Simulation summary

With r2SCAN with spin–orbit coupling, we obtain for p-type transport in K2NiF4-type CdRb2Cl4 a maximum power factor per unit relaxation time (PF/τ) at 300 K of 25 ×10¹⁰ W/(m K² s), a maximum power factor per unit relaxation time (PF/τ) at 600 K of 37 ×10¹⁰ W/(m K² s) and a maximum power factor per unit relaxation time (PF/τ) at 900 K of 39 ×10¹⁰ W/(m K² s).

With r2SCAN, we obtain for CaSrGe2N4 in I-4, No. 82 a strongest IR peak position of 537 cm-1, an integrated IR intensity (strongest peak) of 3795 km/mol, a total IR intensity of 8069 km/mol and a highest polar LO phonon frequency of 809 cm-1.